According to PBEsol, CdHgZn2Se4 [P3m1] has an atomic volume of 25.4 Å^3/atom.

At the MACE-MPA-0 (machine-learned potential) level, Pb2ZrTiO6 [P4mm] (remark: doubtful: it relaxed to a cell whose proportions differ from the given one's by over 8%) shows an atomic volume of 14.7 Å^3/atom.

At the PBE+D3(BJ) level, Mo2W2Se7Te [P3m1, No. 156] (+1% biaxial strain in the (0001) plane) shows an atomic volume of 20.6 Å^3/atom.

At the PET-OMat-S (machine-learned potential) level, ZrIn2PbO6 [R32, No. 155] (at 1.5 GPa) shows an atomic volume of 13.9 Å^3/atom.